DFT results

compound	case	theory	remark	result
amorphous HfO2 with 6.7 OH per nm²	Si atom (bonded to O and 3 C) of intact adsorbed SiMe3(OMe), coverage 0.84 per nm²	PBEsol ΔSCF on r2SCAN+rVV10 geometries	not checked against measurements; one small patch, and a learned potential made the glass	core-level Si 2p3/2 binding-energy shift (relative to Si bonded to O and 3 C in gaseous SiMe3(OMe)) -0.50 eV
low-cristobalite SiO2 (101) facet terminated by single silanols at 4.9/nm²	Si atom (in C3H11HfO3Si; bonded to O and 3 C) of the adsorbed product of the step Hf-O-H* + SiMe3(NMe2) → Hf-O-SiMe3* + HNMe2 (earlier: HfCl4 binds at O-H and loses Cl as HCl, then H2O replaces the grafted group's Cl with OH, releasing HCl (three times)), surface coverage 0.61 nm⁻²	PBEsol ΔSCF on r2SCAN+rVV10 geometries	not checked against measurements; the product may have lower forms	core-level Si 2p3/2 binding-energy shift (relative to Si bonded to N and 3 C in gaseous SiMe3(NMe2)) 0.23 eV
amorphous Al2O3 with 7.2 OH per nm²	Si atom (in C3H7Cl2Si; bonded to C and 2 Cl, and to O of the surface) of reacted Si(nPr)Cl3 (split into C3H7Cl2Si (on O) and Cl (with no bond to the surface)), coverage 0.90 per nm²	PBEsol ΔSCF on r2SCAN+rVV10 geometries	not checked against measurements; one small patch, and a learned potential made the glass; the surface is metastable, as it has a lower form; other products may be lower	core-level Si 2p3/2 binding-energy shift (relative to Si bonded to C and 3 Cl in gaseous Si(nPr)Cl3) -0.94 eV
adsorbate-free W (110) facet	Si atom (in H7NSi3; bonded to 2 H and N, and to 2 W of the surface; Si-N 1.82 Å, Si-surface W 2.53 to 2.65 Å) of reacted trisilylamine (split into H8NSi3 (on W) and H (on W)), surface coverage 0.88 nm⁻²	PBEsol ΔSCF on r2SCAN+rVV10 geometries	not checked against measurements; other products may be lower	core-level Si 2p3/2 binding-energy shift (relative to Si bonded to 3 H and N in gaseous SiH3(NSi2H6), after adding the adsorbate-free surface's work function) -1.61 eV
AlN(10-10) with one OH on each surface Al atom and one H on each surface N atom	Si atom (in C3H9Si; bonded to 3 C, and to O of the surface) of the adsorbed product of the step O-H* + SiMe3(NMe2) → O-SiMe3* + HNMe2, surface coverage 1.08 nm⁻²	r2SCAN ΔSCF on r2SCAN+rVV10 geometries	not checked against measurements; the surface is metastable, as it has a lower form; the product may have lower forms	core-level Si 2p3/2 binding-energy shift (relative to Si bonded to N and 3 C in gaseous SiMe3(NMe2)) -0.39 eV; initial-state part of the Si 2p3/2 shift (relative to Si bonded to N and 3 C in gaseous SiMe3(NMe2)) 0.38 eV; final-state (screening) part of the Si 2p3/2 shift (relative to Si bonded to N and 3 C in gaseous SiMe3(NMe2)) -0.77 eV
adsorbate-free Cu (111) facet	Si atom (in Cl5Si2; bonded to 2 Cl and Si, and to 3 Cu of the surface) of reacted Si2Cl6 (split into Cl5Si2 (on Cu) and Cl (on Cu)), surface coverage 1.14 nm⁻²	r2SCAN ΔSCF on r2SCAN+rVV10 geometries	not checked against measurements; other products may be lower	core-level Si 2p3/2 binding-energy shift (relative to Si bonded to 3 Cl and Si in gaseous Si2Cl6, after adding the adsorbate-free surface's work function) -3.37 eV; initial-state part of the Si 2p3/2 shift (relative to Si bonded to 3 Cl and Si in gaseous Si2Cl6, after adding the adsorbate-free surface's work function) -0.75 eV; final-state (screening) part of the Si 2p3/2 shift (relative to Si bonded to 3 Cl and Si in gaseous Si2Cl6, after adding the adsorbate-free surface's work function) -2.62 eV
O-covered Ir(111) (0.25 ML, fcc sites, 2×2)	Si atom (bonded to 2 F, and to O and Ir of the surface) of intact adsorbed SiF2, surface coverage 0.98 nm⁻²	PBEsol ΔSCF on r2SCAN+rVV10 geometries	not checked against measurements; a bond of the surface opens	core-level Si 2p3/2 binding-energy shift (relative to Si bonded to 2 F in gaseous SiF2, after adding the adsorbate-free surface's work function) -3.95 eV
bare non-crystalline InGaZnO4	Si atom (bonded to N and 3 C; one of 2 alike) of intact adsorbed SiMe3(NHSiMe3), surface coverage 0.86 nm⁻²	PBEsol ΔSCF on r2SCAN+rVV10 geometries	not checked against measurements; one small patch, and a learned potential made the glass; a bond of the surface opens	core-level Si 2p3/2 binding-energy shift (relative to Si bonded to N and 3 C in gaseous SiMe3(NHSiMe3)) 0.69 eV
adsorbate-free Mo (110) facet	Si atom (in C3H9Si; bonded to 3 C, and to 3 Mo of the surface) of the adsorbed product of the step SiMe3(NMe2) → SiMe3* + NMe2*, surface coverage 0.89 nm⁻²	RPBE ΔSCF on r2SCAN+rVV10 geometries	not checked against measurements; the product may have lower forms	core-level Si 2p3/2 binding-energy shift (relative to Si bonded to N and 3 C in gaseous SiMe3(NMe2), after adding the adsorbate-free surface's work function) -1.46 eV
clean RuAl(110) surface	Si atom (in C4H11NSi; bonded to H and N, and to 2 Ru and Al of the surface) of reacted SiH3(NEt2) (split into C4H11NSi (on Al and Ru) and 2 × H (on Ru)), surface coverage 1.00 nm⁻²	PBEsol ΔSCF on r2SCAN+rVV10 geometries	not checked against measurements; other products may be lower	core-level Si 2p3/2 binding-energy shift (relative to Si bonded to 3 H and N in gaseous SiH3(NEt2), after adding the adsorbate-free surface's work function) -2.32 eV
unpassivated silicon (100) in the p(2×2) tilted-dimer structure	Si atom (in ClH2Si; bonded to 2 H and Cl, and to Si of the surface) of reacted SiH2Cl2 (split into ClH2Si (on Si) and Cl (on Si)), surface coverage 0.85 nm⁻²	PBEsol ΔSCF on r2SCAN+rVV10 geometries	not checked against measurements; other products may be lower	core-level Si 2p3/2 binding-energy shift (relative to Si bonded to 2 H and 2 Cl in gaseous SiH2Cl2) -2.82 eV
β-Si3N4(0001) with 6.0 NH2 and 6.0 NH per nm²	Si atom (bonded to 3 Cl and Si) of intact adsorbed Si2Cl6, coverage 0.67 per nm²	PBEsol ΔSCF on r2SCAN+rVV10 geometries	not checked against measurements	core-level Si 2p3/2 binding-energy shift (relative to Si bonded to 3 Cl and Si in gaseous Si2Cl6) -2.52 eV
clean C54-TiSi2(001)	Si atom (bonded to N and 3 C) of intact adsorbed SiMe3(NMe2), surface coverage 0.64 nm⁻²	PBEsol ΔSCF on r2SCAN+rVV10 geometries	not checked against measurements; the thin slab distorts; the surface is metastable, as it has a lower form; a bond of the surface opens; the hole is probably overscreened in this small cell	core-level Si 2p3/2 binding-energy shift (relative to Si bonded to N and 3 C in gaseous SiMe3(NMe2), after adding the adsorbate-free surface's work function) -0.40 eV
distorted form of the adsorbate-free c-TaN(100) surface	Si atom (in C3H9Si; bonded to 3 C, and to N of the surface) of reacted SiMe3(NMe2) (split into C3H9Si (on N) and C2H6N (on Ta)), surface coverage 0.65 nm⁻²	r2SCAN ΔSCF on r2SCAN+rVV10 geometries	not checked against measurements; the thin slab distorts; the surface is metastable, as it has a lower form; the slab is probably too thin, so it may be 0.4 eV off; other products may be lower	core-level Si 2p3/2 binding-energy shift (relative to Si bonded to N and 3 C in gaseous SiMe3(NMe2), after adding the adsorbate-free surface's work function) -1.13 eV; initial-state part of the Si 2p3/2 shift (relative to Si bonded to N and 3 C in gaseous SiMe3(NMe2), after adding the adsorbate-free surface's work function) 0.94 eV; final-state (screening) part of the Si 2p3/2 shift (relative to Si bonded to N and 3 C in gaseous SiMe3(NMe2), after adding the adsorbate-free surface's work function) -2.07 eV
bare monoclinic ZrO2(-111)	Si atom (in Cl4Si2; bonded to 2 Cl and Si, and to O of the surface; one of 2 alike) of reacted Si2Cl6 (split into Cl4Si2 (on O and Zr) and 2 × Cl (on Zr)), coverage 0.75 per nm²	PBEsol ΔSCF on r2SCAN+rVV10 geometries	not checked against measurements; other products may be lower	core-level Si 2p3/2 binding-energy shift (relative to Si bonded to 3 Cl and Si in gaseous Si2Cl6) -1.39 eV
adsorbate-free Ru (0001) facet	Si atom (bonded to 4 Cl) of intact adsorbed SiCl4, surface coverage 0.99 nm⁻²	RPBE ΔSCF on r2SCAN+rVV10 geometries	not checked against measurements; at best metastable, as a reacted form is lower	core-level Si 2p3/2 binding-energy shift (relative to Si bonded to 4 Cl in gaseous SiCl4, after adding the adsorbate-free surface's work function) -2.02 eV
TiN(111) covered by 2/3 ML O + 1/3 ML OH, both on the N sites that continue the bulk lattice	Si atom (in C7H18NSi, which has no bond to the surface; bonded to N and 3 C) of reacted trimethyl(pyrrolidino)silane (turned into C7H18NSi (with H from the slab, with no bond to the surface)), surface coverage 1.08 nm⁻²	PBEsol ΔSCF on r2SCAN+rVV10 geometries	not checked against measurements; an idealized termination; other products may be lower; the hole is probably overscreened in this small cell; a charge-transfer final state, so the main line may lie higher	core-level Si 2p3/2 binding-energy shift (relative to Si bonded to N and 3 C in gaseous SiMe3(NC4H8), after adding the adsorbate-free surface's work function) 0.64 eV
CoSi2(111) (bare, Si-Co-Si termination)	Si atom (in C8H21N2Si; bonded to H and 2 N, and to Co of the surface) of reacted SiH2(NEt2)2 (split into C8H21N2Si (on Co and Si) and H (on Co)), surface coverage 0.91 nm⁻²	PBEsol ΔSCF on r2SCAN+rVV10 geometries	not checked against measurements; other products may be lower	core-level Si 2p3/2 binding-energy shift (relative to Si bonded to 2 H and 2 N in gaseous SiH2(NEt2)2, after adding the adsorbate-free surface's work function) 0.05 eV
adsorbate-free Pt (111) facet	Si atom (in C3H9Si; bonded to 3 C, and to Pt of the surface) of reacted SiMe3Cl (split into C3H9Si (on Pt) and Cl (on Pt)), surface coverage 0.94 nm⁻²	PBEsol ΔSCF on r2SCAN+rVV10 geometries	not checked against measurements; other products may be lower	core-level Si 2p3/2 binding-energy shift (relative to Si bonded to 3 C and Cl in gaseous SiMe3Cl, after adding the adsorbate-free surface's work function) -1.97 eV
bare Rh(111)	Si atom (in C4H13NSi2; bonded to N and 3 C) of reacted SiMe3(NHSiMe3) (split into C4H13NSi2 (on Rh) and 2 × CH3 (on Rh)), coverage 1.01 per nm²	PBEsol ΔSCF on r2SCAN+rVV10 geometries	not checked against measurements; other products may be lower; the hole is probably overscreened in this small cell	core-level Si 2p3/2 binding-energy shift (relative to Si bonded to N and 3 C in gaseous SiMe3(NHSiMe3), after adding the adsorbate-free surface's work function) 0.22 eV
pristine NiSi(010) in the Pnma setting with b as the smallest lattice parameter	Si atom (in SiH; bonded to H, and to 4 Ni and Si of the surface) of reacted SiH2 (split into SiH (on Ni and Si) and H (on Ni)), surface coverage 0.89 nm⁻²	PBEsol ΔSCF on r2SCAN+rVV10 geometries	not checked against measurements; the thin slab distorts; the surface is metastable, as it has a lower form; other products may be lower	core-level Si 2p3/2 binding-energy shift (relative to Si bonded to 2 H in gaseous SiH2, after adding the adsorbate-free surface's work function) -3.81 eV
adsorbate-free Al (111) facet	Si atom (in ClH2Si; bonded to 2 H and Cl, and to Al of the surface) of reacted SiH2Cl2 (split into ClH2Si (on Al) and Cl (on Al)), surface coverage 0.91 nm⁻²	RPBE ΔSCF on r2SCAN+rVV10 geometries	not checked against measurements; other products may be lower	core-level Si 2p3/2 binding-energy shift (relative to Si bonded to 2 H and 2 Cl in gaseous SiH2Cl2, after adding the adsorbate-free surface's work function) -4.39 eV